sodium cuprate(III) (C2/m, #12) by r2SCAN → calculated energy band gap 0.86 eV
ordered Sr0.5Ca0.5O (I4_1/amd, #141) by HSE06 → calculated energy band gap 5.02 eV
Ir3ThSi2 (P6/mmm, #191) by r²SCAN+rVV10 → calculated energy band gap 0.00 eV
Li2Sn3P4O14 (P-1, #2) by HSE06 → calculated energy band gap 3.91 eV
SnK2Se3 (P2_1/c, #14) by HSE06 → calculated energy band gap 2.54 eV
PdCaTeO6 (P-31c, #163) by r²SCANh → calculated energy band gap 3.25 eV
GdSbI6 (C2, #5) by HSE06 → calculated energy band gap 2.99 eV
NdIO5 (C2/c), start: r²SCAN by GW (G₀W₀@r²SCAN) (remark: 4f levels left out) → calculated energy band gap 3.75 eV
Dy5CsS8 (C2/m, #12) by HSE06 (remark: 4f levels left out) → calculated energy band gap 2.99 eV
GaO (Imm2) by an optimally tuned hybrid with spin-orbit coupling → calculated energy band gap 3.95 eV
corundum-type Ta2Mg4O9 by HSE06 → calculated energy band gap 5.98 eV
HgAg2SiTe2S2 (C2, #5) by HSE06 → calculated energy band gap 1.25 eV
Sr3Al2P4 (C2/c) by HSE06 → calculated energy band gap 1.95 eV
Ga5Ag2Mg4 (P2/m, #10) by r2SCAN → calculated energy band gap 0.00 eV
Ti32N33 (P-43m, #215), nonmagnetic calculation by r2SCAN → calculated energy band gap 0.00 eV
Pb2BrClF2 (P4/nmm, #129) by HSE06 → calculated energy band gap 3.75 eV